Computed values

DFT (PBEsol) run on monoclinic Co16NbTi (space group C2/m, monoclinic) finished: cell volume per atom = 10.9 Å³/atom
r2SCAN+D3(BJ)-ATM run on SrLaAgSTe2 (space group Cmcm) finished: cell volume per atom = 29.3 Å³/atom
r2SCAN meta-GGA run on trigonal Zn2Ag2MgSr (space group P-3m1, trigonal) finished: cell volume per atom = 21.7 Å³/atom
DFT (PBEsol) run on Ti2RuAu (space group P4/mmm) finished: cell volume per atom = 15.4 Å³/atom
PET-OMat-S (machine-learned potential) run on tetragonal Pd2LaMg2 (space group I4/mmm, tetragonal) finished: cell volume per atom = 21.8 Å³/atom
HSE06 hybrid DFT run on rhombohedral BiCaBaBr (space group R-3m, rhombohedral) finished: cell volume per atom = 39.9 Å³/atom
PET-OMAD-S (machine-learned potential) run on orthorhombic ZnCd2Se3 (space group Imm2, orthorhombic) finished: cell volume per atom = 26.1 Å³/atom
rSCAN run on cubic manganese aluminum (space group Pm-3m, cubic) (remark: doubtful) finished: cell volume per atom = 13.8 Å³/atom
PBEsol+D3 run on AsSCl (space group P3m1) finished: cell volume per atom = 21.1 Å³/atom
HSE06 hybrid DFT run on orthorhombic Pt8Ba4AsP3 (space group C222, orthorhombic) finished: cell volume per atom = 26.6 Å³/atom
PET-OMat-S (machine-learned potential) run on orthorhombic CrLaSe3 (space group Pnma, orthorhombic) finished: cell volume per atom = 22.8 Å³/atom
N12 run on Sr3IrC3P2N (space group Pm) finished: cell volume per atom = 21.1 Å³/atom